First-principles data

[r2SCAN] Mn5Al3 (Im-3m, #229): ΔEf = -0.19 eV atom⁻¹
[SevenNet-0 (machine-learned potential)] Sr2Sc2O5 (C2/m, #12): ΔEf = -3.19 eV atom⁻¹
[mBEEF] NaGaIn2I6 (R-3, #148): ΔEf = -0.68 eV atom⁻¹
[HSE06] ZnAlAsTe (R3m, #160): ΔEf = -0.57 eV atom⁻¹
[SevenNet-0 (machine-learned potential)] In5PSb4 (I-4, #82): ΔEf = -0.12 eV atom⁻¹
[PBEsol] In2AlP2Bi (P-3m1, #164): ΔEf = -0.11 eV atom⁻¹
[r2SCAN+rVV10] K2TeBr4I2 (I4/m, #87): ΔEf = -1.27 eV atom⁻¹
[optB88-vdW] Ni7Au (Fm-3m): ΔEf = 0.08 eV atom⁻¹